Simulation summary

Crystal  Space group  Case  experiment  Method  Remark  Result
Hf₄Zr₃C₃N₄  Cm  P_C (site 2 of 3), on 1 of 9 sublattice sites  -  HSE03  -  average DOS within approximately ±0.4 eV of the Fermi level 0.224 states/eV per atom
zinc-blende BeS  F-43m  -  band gap 5.5 eV  HSE06  -  calculated largest spacing between adjacent energy levels near the Fermi level 4.100 eV; calculated E_LUMO − E_HOMO 4.100 eV
ordered NiNb₂S₄Te₀.₅Se₁.₅  P1  -  -  HISS+SOC  doubtful: it includes the strain energy of another functional's geometry  excess enthalpy over a mechanical mixture of C2/m NiNb₂S₄Se₂ and C2/m NiNb₂S₄Te₂ 0.190 meV per atom
Cs3RbPt2Bi4  Amm2  -  -  PBEsol  -  enthalpy of formation -0.36 eV atom⁻¹
ordered In₀.₇₅Ga₀.₂₅As₀.₅Sb₀.₅  C2  Al_In (site 2 of 2), on 1 of 12 sublattice sites  -  r2SCAN  -  unit cell dimension a 13.78 Å; b-axis lattice constant 6.208 Å; c-axis length 6.201 Å; average nearest-neighbor distance at the 4-coordinate dopant site 2.613 Å; ΔV_atom/V_atom -1.221 %
TiCoNiCu(110)  P4mm  6.3 Å thick layer  -  AM05  doubtful: it includes the strain energy of another functional's geometry  specific surface energy 2.46 J m-2
Y2Pd2Al  P4/mbm  (101) surface, 11.7 Å film  -  r2SCAN+SOC  doubtful: it includes the strain energy of another functional's geometry  specific surface energy 1.30 J m-2
ScHfCoZn  P4mm  -  -  r2SCAN+rVV10  doubtful: it includes the strain energy of another functional's geometry  enthalpy of formation -0.36 eV atom⁻¹
MoSSe  Pmma  two-dimensional crystal, 2 monolayers  -  PBEsol+DMFT  -  maximum long-time d-shell magnetic moment in the paramagnetic phase 0.032 Bohr magnetons; maximum equal-time d-shell moment 1.738 Bohr magnetons
BaAl2S4  -  (100) film, about 8 Å thick (on the ordered crystal's own axes), with O for the outermost S  -  r2SCAN  -  calculated lowest direct band-gap energy E_dir 3.651 eV
TaPd₈  I4/mmm  -  -  r2SCAN+SOC  doubtful: it includes the strain energy of another functional's geometry  enthalpy of formation -0.33 eV atom⁻¹
Ta₅Co  P2/m  -  -  TM  -  net magnetization 0.13 μ_B/atom